Simulation summary

[optB88-vdW] CGaTaTi (space group P-3m1), +3% biaxial strain in the (0001) plane: D(E) averaged from about 0.2 eV below to about 0.2 eV above EF = 0.350 states/eV per atom, energy relative to the unstrained structure = 24.98 meV atom⁻¹, mean biaxial stress (tension positive) = 8.999 GPa
[HSE06] SnTi3 (space group I4/mmm): D(E) averaged from about 0.2 eV below to about 0.2 eV above EF = 0.766 states/eV per atom, average electron speed at the Fermi level = 3.174 10⁵ m/s